Task: estimate the r2SCAN result for YbMg11Ni4O16 (I4/mmm).
Answer: ΔE_f -2.52 eV per atom

Task: estimate the r²SCAN+U result for dinickel trioxide (Fdd2, #43).
Answer: ΔE_f -0.83 eV per atom
In experiments on Ni2O3 (phase not stated), the formation enthalpy is -485.7 kJ/mol (298 K).

Q: What does r2SCAN give for Mo3Ge2 (C2/m, #12)?
A: The ΔE_f is 0.04 eV per atom.

Task: estimate the r2SCAN result for Cu4MoO5 (Cm, #8) (nonmagnetic calculation).
Answer: V/N 13.3 Å^3/atom

Task: estimate the r2SCAN result for Ba2HfReN5 (I4/mmm, #139).
Answer: computed minimum direct energy gap 1.55 eV

Task: estimate the r²SCAN+DMFT at 600 K with a fixed double counting result for Ni4Pd4Cu (I4mm).
Answer: relative DMFT spectral weight of the magnetic ions at the poorer gap edge (taken as 0 for no gap or a gap set by a wide band) 0.00 %

Q: What does r2SCAN give for Re4MnAlB2 (P-6m2, #187)?
A: The computed energy gap is 0.00 eV.

Task: estimate the r2SCAN result for Mn3SiB (P-6m2, #187).
Answer: net spin moment 0.00 Bohr magnetons per atom

Task: estimate the r2SCAN result for Na2NiSiO4 (P2/m, #10).
Answer: V/N 9.5 Å^3/atom

Q: What does r2SCAN give for Ba3Tc2O7 (I4/mmm, #139)?
A: The V/N is 14.5 Å^3/atom.

Q: What does r²SCAN+rVV10 give for AlNbMoO7 (C2/m) (no spin)?
A: The V/N is 13.1 Å^3/atom.

Q: What does r²SCAN+DMFT at 600 K with a fixed double counting, paramagnetic give for BaSrHfFePN2H (P4/nmm, #129) (double counting: fixed, bands: r2scan, kelvin: 600)?
A: The gap in the paramagnetic DMFT spectral function is 0.0 eV, the largest long-lived local moment along one axis in paramagnetic DMFT is 1.21 Bohr magnetons and the largest equal-time local moment ⟨m_z²⟩^(1/2) from dynamical mean-field theory (DMFT) is 2.16 Bohr magnetons.

Task: estimate the PET-OMat, harmonic, on a structure that the potential relaxed and DFT didn't result for MoIrAl3 (Pnma).
Answer: lowest Γ-point optical phonon frequency from a machine-learned potential (negative if imaginary) 54 cm⁻¹, maximum phonon frequency at Γ from a machine-learned interatomic potential (no NAC) 388 cm⁻¹, lowest vibrational wavenumber among modes that double the unit cell (machine-learned force field, negative when imaginary) 31 cm⁻¹, imaginary soft-mode frequency from an ML potential (most negative value, 0 if none) 0 cm⁻¹, highest phonon frequency from a machine-learned interatomic potential 401 cm⁻¹ and first moment of the normalised phonon DOS from a machine-learned potential 229 cm⁻¹

Task: estimate the r²SCAN+DMFT at 600 K with a fixed double counting result for CoZn (P4/mmm, #123) (double counting: fixed, kelvin: 600).
Answer: relative DMFT spectral weight of the magnetic ions at the poorer gap edge (taken as 0 for no gap or a gap set by a wide band) 0.00 %

Task: estimate the r²SCAN+rVV10 result for an InGaGe2Te(114) slab (Imma, #74).
Answer: surface formation energy 0.75 J/m²

Q: What does PBEsol+DMFT at 600 K give for MnN2 (P-4m2, #115) (double counting: following, bands: pbesol, kelvin: 600)?
A: The relative DMFT spectral weight of the magnetic ions at the poorer gap edge (taken as 0 for no gap or a gap set by a wide band) is 0.00 % and the average long-lived magnetic moment of the Mn atoms from DMFT is 0.20 Bohr magnetons.

Task: estimate the r²SCAN+DMFT at 600 K with no U on the anions and a fixed double counting, paramagnetic result for gamma′-Fe3PtN (double counting: fixed, bands: r2scan, kelvin: 600).
Answer: gap in the paramagnetic DMFT spectral function 0.0 eV, largest long-lived local moment along one axis in paramagnetic DMFT 1.57 Bohr magnetons and largest equal-time local moment ⟨m_z²⟩^(1/2) from dynamical mean-field theory (DMFT) 2.27 Bohr magnetons

Task: estimate the r²SCAN+rVV10 result for Ge2WO7 (Immm).
Answer: density ρ 5.98 g/cc, energy above the convex hull of competing phases 252 meV per atom and E_coh per atom 5.47 eV per atom

Q: What does r2SCAN give for Ag3ZnFe3F14 (R-3m, #166)?
A: The magnetisation with non-collinear order allowed is 0.00 T and the net magnetisation per magnetic atom with non-collinear spins allowed is 0.00 Bohr magnetons.

Task: estimate the r²SCAN+rVV10 result for FeScSe3 (P-1).
Answer: ΔE_f -1.14 eV per atom

Q: What does r2SCAN give for AgNbF6 (Fm-3m, #225)?
A: The bulk modulus is 31 GPa.

Task: estimate the r²SCAN+U result for PrEuTiO4 (Cc, #9) (remark: 4f moments left out).
Answer: net spin moment 1.14 Bohr magnetons per atom

Task: estimate the r2SCAN result for ordered Co5Ge1.5Si1.5 (P-62m, #189).
Answer: density ρ 8.03 g/cc, E_coh per atom 4.67 eV per atom and DOS(E_F) 0.517 per eV per atom

Q: What does r²SCAN+rVV10 give for TiTaBi2 (C2/m, #12)?
A: The density ρ is 11.95 g/cc, the energy above the convex hull of competing phases is 44 meV per atom, the E_coh per atom is 4.70 eV per atom and the DOS(E_F) is 0.54 per eV per atom.

Q: What does r2SCAN give for Co2Ni4B (P4/mbm, #127)?
A: The density ρ is 8.71 g/cc, the energy above the convex hull of competing phases is 67 meV per atom, the E_coh per atom is 4.97 eV per atom and the DOS(E_F) is 0.64 per eV per atom.

Q: What does r2SCAN give for Al2MoO6 (I41/amd, #141)?
A: The computed energy gap is 3.64 eV.

Task: estimate the r²SCAN+rVV10 result for CsScGeI6 (F-43m, #216).
Answer: computed energy gap 2.06 eV

Task: estimate the r²SCAN+U result for orthorhombic copper(II) niobate.
Answer: spin-spiral stabilization energy relative to the most stable collinear configuration 0.0 meV per magnetic atom, spin-spiral turn angle between the closest neighbors that turn, measured from collinear alignment 0.00 deg and spin rotation per unit length along the spiral propagation direction 0 ° per nm

Q: What does r²SCAN+U give for V3O5 (Cmc21)?
A: The ΔE_f is -2.50 eV per atom.
Experimentally, V3O5 (P2/c) has a formation enthalpy of -465 kcal/mol (298 K).

Task: estimate the r2SCAN result for copper iron diselenide (P-42m, #111).
Answer: density ρ 5.58 g/cc and E_coh per atom 3.66 eV per atom
Measurements on CuFeSe2 (eskebornite, Pm-3m) find a density of 5.35 g/cm³ (directly measured).

Task: estimate the r²SCANh result for GaTiSbO6 (P42nm, #102).
Answer: ΔE_f -2.32 eV per atom

Q: What does r2SCAN give for Mn3CoGe4 (R3, #146)?
A: The density ρ is 7.90 g/cc, the energy above the convex hull of competing phases is 131 meV per atom, the E_coh per atom is 3.78 eV per atom and the DOS(E_F) is 0.43 per eV per atom.